First-principles data

| formula | space group | case | method | remark | result |
|---|---|---|---|---|---|
| D022 VNi3 | I4/mmm | - | r²SCAN+rVV10 | - | DOS within ~0.2 eV of E_F 0.607 states/eV per atom; avg. Fermi velocity v_F 2.935 10⁵ m/s |
| Ti2Ni2Cu2InAl | P-4m2 | - | BEEF-vdW | - | DOS within ~0.2 eV of E_F 0.550 states/eV per atom |
| Cd2Zn3Al | R-3m | - | r²SCAN+D3(BJ) | - | DOS within ~0.2 eV of E_F 0.286 states/eV per atom |
| Sc2RuNi | P4/mmm | - | r2SCAN | doubtful | DOS within ~0.2 eV of E_F 0.382 states/eV per atom; avg. Fermi velocity v_F 4.066 10⁵ m/s |
| Sc2MoGa5 | I4mm | - | MS-PBEl | - | DOS within ~0.2 eV of E_F 0.412 states/eV per atom |
| ZrW2SSe5 | Cm | - | HSE06 | doubtful | DOS within ~0.2 eV of E_F 0.148 states/eV per atom |
| Rh2NiSb | I4/mmm | - | r2SCAN | - | DOS within ~0.2 eV of E_F 0.891 states/eV per atom; avg. Fermi velocity v_F 3.130 10⁵ m/s; degree of spin polarisation around E_F -61.82 %; largest local spin magnetic moment μ_spin 0.721 μ_B |
| CaZn2GaSi | I-4m2 | - | LDA | - | DOS within ~0.2 eV of E_F 0.215 states/eV per atom |
| TbRu2B2 | I4/mmm | - | r2SCAN | - | DOS within ~0.2 eV of E_F 1.216 states/eV per atom; degree of spin polarisation around E_F -65.68 %; G_Hill 52.65 GPa; VRH Young's modulus 138.7 GPa; elastic tensor component C11 260.1 GPa; elastic tensor component C12 115.9 GPa |
| PtCoO2 | R-3m | - | HSE06 | - | DOS within ~0.2 eV of E_F 0.058 states/eV per atom |
| Ti2NbSn | Ama2 | cell parameters taken from Ti2VSn | r2SCAN | doubtful: the average over energy may be far from the value at the Fermi level itself, and can even change the other way | DOS within ~0.2 eV of E_F 1.312 states/eV per atom |
| Ir6SiGe | I-42m | ε_[001] = +1.5%, uniaxial | r²SCAN-L | - | DOS within ~0.2 eV of E_F 0.599 states/eV per atom; strain energy 2.924 meV atom⁻¹; tension-positive uniaxial stress 4.766 GPa |
| Cu2Co2PtNi | P4/mmm | - | PBEsol | - | DOS within ~0.2 eV of E_F 1.117 states/eV per atom; degree of spin polarisation around E_F -67.88 %; largest local spin magnetic moment μ_spin 1.716 μ_B |
| Zr4GeSi | I422 | under biaxial strain of -3% in the (100) plane | r²SCAN+rVV10 | - | DOS within ~0.2 eV of E_F 0.418 states/eV per atom; strain energy 32.46 meV atom⁻¹; mean in-plane stress (negative in compression) -9.227 GPa |
| IrPdCuGa | F-43m | at 5 GPa | HSE12s | - | DOS within ~0.2 eV of E_F 0.255 states/eV per atom; avg. Fermi velocity v_F 7.706 10⁵ m/s |
| Cu4Si | I-42m | - | r²SCAN+D3(BJ) | - | DOS within ~0.2 eV of E_F 0.152 states/eV per atom |